Y/W co-substituted Pca2₁ ZrO₂ (Y on 6.25% of cation sites, W on 3.12% of cation sites) (unstressed, one Zr₂₉Y₂WO₆₄ SQS, uniform polarization inversion, polar → tetragonal → reversed polar) was studied in HSE06 on r2SCAN+rVV10 geometries, where its computed band gap (at the transition state) equals 4.29 eV.
A Mn-for-Ga substitution in GaAs (charge -1, spin 5/2, about Td symmetry, nucleus: Mn with 4 As at 2.51 Å, part of the defect and with the most spin) was studied in DD-PBE0 on HSE06 geometries, where its net spin on the atom (in its Voronoi cell) equals 4.535 electrons.
Within ωB97M-V/C-PCM//B3LYP-D4, Si-H bond oxidation by H₂SO₅ in aqueous solution (Si cluster model SiH₂(SiH₃)-H) (3 additional explicit water molecules, 1 M preassociated etchant, single-step oxidation) (remark: this method missed its lab check; B3LYP-D4 and ωB97M-V disagree, so the saddle may be misplaced; probably too high, as this functional overestimates saddles with a long O-O bond) is found to have a Gibbs energy barrier at 25 °C (largest rise from the reactants or any minimum reached first) of 144.7 kJ/mol and a log10 of the Eyring rate per bond in s⁻¹ (25 °C, 1 mol/L of preassociated etchant) of -12.6.
The complex formed by a substitutional Al dopant and a substitutional N dopant in Ge (at the measured lattice, charge 0, C3v symmetry, local vibrational mode: the highest of 4, shared by the defect's N and Al) was studied in r2SCAN meta-GGA, where its harmonic wavenumber equals 499 cm-1, its harmonic wavenumber (64-site cell, one k-point) equals 507 cm-1 and its harmonic wavenumber (¹⁵N in place of ¹⁴N at the defect's N) equals 485 cm-1.
2H-CdSe (P6₃mc) doped with Br at 6.25% of the Se sites (1.1×10²¹ Br per cm³) (periodic doping, neutral charge state, lattice vectors held at pristine r2SCAN+rVV10 values, SOC off) was studied in HSE06 on r2SCAN geometries (remark: not checked against measurements), where its number of free electrons per dopant equals 1 and its computed band gap of the undoped host equals 1.565 eV.
A Cl atom (bonded to Al; Cl-Al 2.07 Å) of intact adsorbed AlCl3 on Si(100)-(2×1), with one F on each dimer atom (coverage 0.85 per nm²) was studied in r2SCAN on r2SCAN+rVV10 geometries (remark: at best metastable, as a reacted form is lower), where its Bader charge of Cl (ground state) equals -0.78 e, its Bader charge of Cl (with the core hole, counting its charge) equals 0.06 e and its adsorbate's gain of Bader electrons with the core hole (which overstates the charge transfer) equals 0.10.
Within DFT (PBEsol), Ru replacing Co at the coincident-site interface formed by Si-terminated CoSi₂(111) and N-terminated WC-type TaN(0001) (one impurity atom per 0.86 nm², near-coincidence match of 7:12 surface cells, in-plane rotation 10.9°, misfit accommodated by straining TaN -2.2% and -2.2%) (remark: not checked against measurements; an idealized interface, with no sites tried inside the TaN; a lower structure may exist; the clean interface may be only metastable) is found to have a segregation energy from a substitutional site in bulk CoSi2 (negative if bound) (most stable site) of -1.08 eV.
SiH2I2 adsorbed on Si-terminated IrSi(011) (axes b < a < c) precovered with 8.3 I per nm² (1.57 nm² cell) was studied in optB88-vdW//rev-vdW-DF2 (remark: the same calculation in rev-vdW-DF2 missed its lab check on clean surfaces; an adsorbed state may be short-lived; it may split as it lands; it binds differently on the clean surface), where its change in adsorption energy from the clean surface (positive if weaker) equals 0.11 eV.
Within r2SCAN meta-GGA, a Li-for-Al substitution in GaAl₇N₈ (Cm) (alloy with ordered site occupancy, 2a crystallographic site with 4 adjacent nitrogen atoms, 1.90 Å away on average) is found to have a distance from the Li atom to its nearest neighbour, N (charge -1) of 1.96 Å and a displacement of the Li atom from the lattice site (charge -1) of 0.20 Å.
the reaction Zr(C2H4)CpCl2* → ZrCpCl2* + C2H4* on Al-terminated D023-ZrAl3(110) was studied in optB88-vdW//rev-vdW-DF2 (remark: the same calculation in rev-vdW-DF2 missed its lab check), where its activation barrier from the adsorbed reactant equals 0.04 eV.
SiHMe3 adsorbed on amorphous HfO2 with 6.7 F per nm² (non-dissociative adsorption, θ = 0.84 nm⁻²) was studied in HSE06-D3//r2SCAN+rVV10 (remark: not checked against measurements; one small patch, and a learned potential made the glass; the surface is metastable, as it has a lower form), where its adsorption energy (negative if bound) equals -1.04 eV.
The complex formed by an Al-for-Si substitution and a H interstitial in sinoite (Si₂N₂O) (most stable configuration of each charge state) was studied in HSE06 hybrid DFT (remark: the supercell may bias an open shell's anisotropy; not checked against measurements), where its transition level above the valence band top at a hydrostatic volume change of -1.5% (+1/0) equals 0.056 eV, its transition level above the valence band top at a hydrostatic volume change of +1.5% (+1/0) equals 0.006 eV, its transition level above the valence band top at -2% biaxial strain in the (001) plane (+1/0) equals 0.144 eV, its transition level above the valence band top at -1% strain under uniaxial stress along [100] (+1/0) equals 0.049 eV and its transition level above the valence band top at +1% strain under uniaxial stress along [100] (+1/0) equals 0.008 eV.
Within r2SCAN meta-GGA, a Cr interstitial in anatase TiO₂ (I4₁/amd) (in the lowest-lying minimum on its diffusion path) (remark: a rival form or path lies close; the supercell may bias an open shell's anisotropy; not checked against measurements) is found to have a lowest principal value of the elastic dipole (positive if it expands the crystal) (charge +3, Fermi level at the valence band top) of 11.5 eV, a middle principal value of the elastic dipole (positive if it expands the crystal) (charge +3, Fermi level at the valence band top) of 17.9 eV and a highest principal value of the elastic dipole (positive if it expands the crystal) (charge +3, Fermi level at the valence band top) of 17.9 eV.
Within r2SCAN+rVV10//rev-vdW-DF2, the reaction O3* → O2* + O* on Ir(100) (remark: the same calculation in rev-vdW-DF2 missed its lab check; it probably has a faster way to split; no saddle, as the path falls straight to the products; a reactant or product has no intact minimum) is found to have an energy of the proposed path's top relative to the gas-phase reactant of -3.48 eV.
The etch step (*Ge)(*Si)Ge(OH)2 + H2O(g) → (*Ge)Ge(OH)3 + *SiH (H2O breaking the Ge-Si back bond; once the site has reacted with 1 H2O) on Si0.5Ge0.5(100)-(2×1), with one H on each dimer atom (at the Ge that starts bonded to O at 1.79, O at 1.80, Si at 2.40 and Ge at 2.44 Å, whose 2.40 Å bond breaks, 1.22 nm² cell) was studied in transition-state theory on rev-vdW-DF2//r2SCAN+rVV10 (remark: r2SCAN+rVV10 missed its lab check on barriers; one random arrangement of the alloy), where its log10 of the rate of crossing the barrier in s⁻¹ (from the gas at 1 Torr, per free site, 25 °C) equals -18.0, its log10 of the rate of crossing the barrier in s⁻¹ (from the gas at 1 Torr, per free site, 250 °C) equals -9.5, its log10 of the rate of crossing the barrier in s⁻¹ (from the gas at 1 Torr, per free site, 600 °C) equals -4.8, its log10 of the rate constant of crossing the barrier in s⁻¹ (from the adsorbed state, 25 °C) equals -14.6, its log10 of the rate constant of crossing the barrier in s⁻¹ (from the adsorbed state, 250 °C) equals -3.2 and its log10 of the rate constant of crossing the barrier in s⁻¹ (from the adsorbed state, 600 °C) equals 2.9.
the (100) TaN surface (Fm3̄m) (15.4 Å thick slab, stepped cleavage, 3.11 × 6.22 Å surface cell, Ta atom 2.33 Å below the topmost atom on one of the two surfaces) was studied in r2SCAN meta-GGA (remark: in r2SCAN the structure is unstable, or nearly so, even before it's strained; may depend on the slab's thickness; r2SCAN probably overstates the clean faces' magnetism; the clean faces are a reconstruction, which may need heat to form; the slab has begun to turn into another phase), where its Bader charge equals 1.10 e and its shortest Ta-N distance equals 2.213 Å.
An O atom (bonded to 3 In; to 4 In without the defect; 3.40 Å from the defect) at interstitial H (charge -1; as a hydroxyl; nearest metals In at 2.5 Å, In at 2.5 Å, In at 2.6 Å, In at 2.9 Å and In at 2.9 Å) in amorphous In-Zn oxide (In:Zn = 5:1) was studied in LAK on r2SCAN geometries (remark: such values missed their lab check; a learned potential made the glass; the structure isn't a minimum in HSE06; it may ionize in a larger cell; metals trap two of the electrons, and in HSE06 such forms are almost never as stable as charge +1; includes a lasting rearrangement of the glass), where its quadrupole coupling C_Q of ¹⁷O equals 3.89 MHz.
Within r2SCAN meta-GGA, C on Si's site at the C core of the Frank partial of vacancy type in SiC (P63mc) (4H polytype, Burgers vector 1/4[0001], line along ⟨11-20⟩, fault plane (0001), lowest core structure found, one defect per 12.3 Å of line) is found to have a distance from C to its nearest atom (at the core, charge 0) of 1.53 Å, a Löwdin charge of C (at the core, charge 0) of 0.09 e, a distance of its best site from the core's centre (charge 0) of 2.3 Å and an excess Voronoi volume of its best site in the clean core (charge 0) of -10.8 %.
Within DFT (PBEsol), a Pt-for-Zn substitution in ZnO (off-site Pt, q = -1, total spin moment 1 μB) is found to have a distance from Pt to O (the 2 nearest O among the neighbors of Pt and of its starting site) of 2.03 Å, a stretching force constant between Pt and O (the 2 nearest O among the neighbors of Pt and of its starting site) of 11.6 eV/Å², a distance from Pt to O (the 3rd nearest O among the neighbors of Pt and of its starting site) of 2.34 Å, a stretching force constant between Pt and O (the 3rd nearest O among the neighbors of Pt and of its starting site) of 1.3 eV/Å², a distance from Pt to O (the 4th nearest O among the neighbors of Pt and of its starting site) of 2.81 Å and a stretching force constant between Pt and O (the 4th nearest O among the neighbors of Pt and of its starting site) of 0.4 eV/Å².
Within PBEsol on r2SCAN geometries, Sb diffusing by the vacancy mechanism in RuTi (Pm3̄m) (substituting for Ru, as a complex with a vacant Ru site) (remark: the same calculation in r2SCAN missed its lab check; a structure wasn't relaxed in its final electronic state; an upper bound) is found to have an activation energy of diffusion at a fixed vacancy concentration of 3.94 eV.
gaseous HfMeCl (name: chloro(methyl)hafnium) was studied in binary-encounter-Bethe (BEB) theory on G0W0 levels//ωB97X-D3(BJ) (remark: not checked against measurements), where its electron-impact ionization rate coefficient (Maxwellian electrons, kT = 2 eV) equals 1.3e-15 m³/s, its electron-impact ionization rate coefficient (Maxwellian electrons, kT = 3 eV) equals 6.5e-15 m³/s, its electron-impact ionization rate coefficient (Maxwellian electrons, kT = 5 eV) equals 2.9e-14 m³/s and its electron-impact ionization rate coefficient (Maxwellian electrons, kT = 10 eV) equals 1.2e-13 m³/s.
Sr on Zn's site in Zn2SnO4 (P4122) (on the 4c site with 4 O neighbours at a mean 1.99 Å) was studied in HSE06 hybrid DFT (remark: this charge state isn't settled), where its distance from the Sr atom to its nearest neighbour, O (charge 0) equals 2.25 Å and its displacement of the Sr atom from the lattice site (charge 0) equals 0.04 Å.
Within harmonic transition-state theory on rev-vdW-DF2, the reaction AlCl₃* → AlCl₂* + Cl* on Al/Rh-terminated RhAl(110) precovered with 5.9 Cl per nm² (cell cross-section 1.01 nm^2) (remark: this method missed its lab check on clean surfaces' barriers; an adsorbed state may be short-lived; the saddle has no imaginary mode on a rigid slab; the layer rearranges into a higher form than its reference, and a lower one may exist; may be too fast, as any rise to the separated fragments isn't counted) is found to have a log10 of the forward rate constant in s⁻¹ (200 °C) of 7.8, a log10 of the forward rate constant in s⁻¹ (300 °C) of 8.7 and a log10 of the forward rate constant in s⁻¹ (400 °C) of 9.3.
gaseous GeH(OMe)2 (name: hydridodimethoxogermanium) was studied in binary-encounter-Bethe (BEB) theory on G0W0 levels//ωB97X-D3(BJ) (remark: not checked against measurements), where its electron-impact ionization rate coefficient (Maxwellian electrons, kT = 2 eV) equals 3.5e-16 m³/s, its electron-impact ionization rate coefficient (Maxwellian electrons, kT = 3 eV) equals 2.7e-15 m³/s, its electron-impact ionization rate coefficient (Maxwellian electrons, kT = 5 eV) equals 1.7e-14 m³/s and its electron-impact ionization rate coefficient (Maxwellian electrons, kT = 10 eV) equals 9e-14 m³/s.
The band of the C-C stretch of CH3 bonded to C (2 modes per cell) at the reacting site after the step ZnEt2 → ZnEt* + Et* on Ru(0001) (clean) (supercell cross-section 1.0 nm²) was studied in r2SCAN+rVV10 (remark: such values missed their lab check in r2SCAN+rVV10; the product may have lower forms), where its harmonic wavenumber of the band's lowest mode equals 972 cm-1 and its harmonic wavenumber of the band's highest mode equals 1002 cm-1.
CdTe (F4̄3m) (fully relaxed (110)[11̄0] shear deformation) was studied in r2SCAN meta-GGA, where its strain normal to the plane (at 42% shear strain) equals -9.7 % and its strain normal to the plane (at 45.5% shear strain) equals -10.6 %.
titanium substituted on a Si site at the CSL interface between C54-type TiSi₂(001) and N-terminated TiN(111) (interfacial area of 1.38 nm² per antisite, 7:19 surface-cell matching, rotated 4.2°, strains of -3.1% and -3.6% applied to TiN, a the shortest and c the longest lattice axis) was studied in DFT (PBEsol) (remark: the same calculation in r2SCAN missed its lab check; an idealized interface, with no sites tried inside the TiN; the fracture surfaces are metastable; the conductor would break within itself first), where its Rice-Wang change in the work of separation per antisite atom (negative if embrittling) (antisite atom on the TiN fracture surface) equals -2.18 eV.
Within r2SCAN ΔSCF on r2SCAN+rVV10 geometries, a C atom (in C13H17O4Zr; bonded to H, O and 2 C; one of 2 alike) of the adsorbed product of the step O-Zr(MeCp)2(OMe)* + O3 → O-Zr(MeCp)(OMe)(MeCpO3)* (earlier: Zr(MeCp)2Me(OMe) binds at O-H and loses Me as CH4) on α-cristobalite SiO2(101) with 4.9 single silanols per nm² (coverage 0.61 per nm²) (remark: not checked against measurements; the product may have lower forms) is found to have a core-level C 1s binding-energy shift (relative to C bonded to H, 2 C and Zr in gaseous Zr(MeCp)2Me(OMe), a mean over 4 such atoms) of 2.46 eV, an initial-state part of the C 1s shift (relative to C bonded to H, 2 C and Zr in gaseous Zr(MeCp)2Me(OMe), a mean over 4 such atoms) of 2.59 eV and a final-state (screening) part of the C 1s shift (relative to C bonded to H, 2 C and Zr in gaseous Zr(MeCp)2Me(OMe), a mean over 4 such atoms) of -0.13 eV.
a-In-Sn-Zn-O (In:Sn:Zn = 3:1:2) containing an H_i defect (18 sampled electron trap sites, EF at the CBM) was studied in HISS (remark: a learned potential made the glass; not checked against measurements), where its share of sites whose stable charge is +1 equals 100 %.
Within HSE06 ΔSCF, an O atom (bonded to 1 C at 1.47 Å and 1 Si at 1.65 Å with an angle of 111°; 2.1 Å from the defect's centre; 0.5 Å into the amorphous SiO2 from the interface) at an O vacancy (charge +2; 0.6 Å into the amorphous SiO2 from the interface) in a stack of SiO₂ on (112̄0) 4H-SiC (remark: atoms' shifts narrowly missed their lab check; one small model of the interface) is found to have a core-level O 1s binding-energy shift (relative to the mean line inside the amorphous SiO2 without the defect) of 1.21 eV.
Randomly placed Si atoms on Al sites in CuAl2 (I4/mcm) (2.9 per 100 lattice sites, or 4% of the Al sites) was studied in LDA on PBEsol geometries, where its density of states at the Fermi level equals 0.32 states/(eV atom).
a shorted capacitor of wurtzite Al0.67Sc0.33N (0001) on Mo(110) and under Ru(0001) (8 cation planes thick, ordered alloy with zigzag chains of the rarer cation, bcc Mo and hcp Ru strained to fit the film, abrupt single-domain model) was studied in r2SCAN+rVV10 (remark: not checked against measurements), where its difference between the polarities in the two interfaces' mean electron barrier (polarized up minus down) equals -0.13 eV and its voltage on the top electrode that makes both polarities equally stable (to first order) equals 0.27 V.